Simulation summary

## reaction Ru(EtCp)(dmpd)* → Ru(dmpd)* + (EtCp)* on Ru(0001) precovered with 5.0 H per nm², 1.59 nm² cell, dmpd: 2,4-dimethylpentadienyl
optB88-vdW//rev-vdW-DF2 results
remark: the same calculation in rev-vdW-DF2 missed its lab check on clean surfaces' barriers; the search may have missed a lower arrangement of the layer; DFT didn't follow the whole path; the saddle is mainly another motion than the bond's breaking; the clean surface's value is doubtful
ΔΔE_TS (covered − clean, each vs. gas phase): 0.20 eV

## Langmuir–Hinshelwood step MoO2Br2* + Si* → MoO2Br* + SiBr* on the (110) surface of Mo precovered with 10.7 Si per nm², surface cell area 1.12 nm²
RPBE//rev-vdW-DF2 results
remark: the surface itself rearranges; only an estimate, as no saddle converged
ΔΔE_TS (covered − clean, each vs. gas phase): 2.97 eV